Compound, Symmetry, Case, Method, Remark, Result
CaMg3C4O12, R32, "S substituting for O (site 2 of 3), 1 in 24", PBEsol+D3(BJ), doubtful: it includes the strain energy of another functional's geometry, energy of substitution 4.14 eV
CuCo3TaTi, R3m, -, r2SCAN+rVV10, -, density of states N(E) averaged over approximately E_F ± 0.4 eV 1.222 states/eV per atom
CdZn4Te5, I-4, "neutral Te vacancy (next to 1 Cd and 3 Zn), 30-atom cell, from the pure elements", HSE06, doubtful: it includes the strain energy of another functional's geometry, formation energy 3.02 eV
Zr2VCo2Cu, C2/m, -, PBEsol+SOC, -, calculated band gap E_g 0.00 eV
In4P3As, I212121, -, PET-OMAD-S+D3(BJ) (machine-learned potential), -, bulk modulus B 66 GPa
Fe2CoPtNi2, P4mm, -, r²SCAN, doubtful: it includes the strain energy of another functional's geometry, E_form -0.06 eV per atom
Al7Ag, R-3m, -, r²SCAN, -, density of states N(E) averaged over approximately E_F ± 0.4 eV 0.331 states/eV per atom
Pt2CaGeSi, P4/nmm, -, PET-OMAD-S (machine-learned potential), -, lowest zone-center optical phonon frequency (negative if imaginary) 51.14 cm^-1
K2Te3, Pnma, "Ra substituting for K, 1 in 16", TASK, -, calculated largest spacing between adjacent energy levels near the Fermi level 0.823 eV; calculated energy gap between occupied and unoccupied states 0.000 eV
Bi2Ca2Sr2S, I4/mmm, -, GGA-PBEsol, -, lowest zone-center optical phonon frequency (negative if imaginary) 49.07 cm^-1
CuIr4, I4/m, -, r²SCAN, -, average volume per atom 13.8 Å³ per atom
In5NiY3, P-62m, -, GGA-PBEsol, -, single-crystal elastic constant C33 115.6 GPa; single-crystal elastic constant C44 67.52 GPa; VRH Poisson's ratio 0.239; longitudinal sound velocity v_l (polycrystalline) 4.400 km s⁻¹; transverse acoustic velocity v_T in polycrystalline form 2.576 km s⁻¹; elastic Debye temperature θ_D 300.2 K
Cu3Ag17, P1, "substitutional Cd on the Ag site (Cd_Ag) (site 13 of 17), 1 of 34 replaced", GGA-PBEsol, -, density of states N(E) averaged over approximately E_F ± 0.4 eV 0.254 states/eV per atom
InSc3O, Pm-3m, "neutral O monovacancy (V_O), 35-atom supercell", r²SCAN, -, density of states N(E) averaged over approximately E_F ± 0.4 eV 0.757 states/eV per atom
half-Heusler HfRhAs, F-43m, "Y substituting for Hf, 1 in 8", HSE06, doubtful: it includes the strain energy of another functional's geometry, energy of substitution 0.41 eV
Sr4GeTeI2, P2/m, "neutral I interstitial (I_i), 32-atom supercell", r²SCAN, -, maximum displacement of a host atom from its unrelaxed position 0.966 Å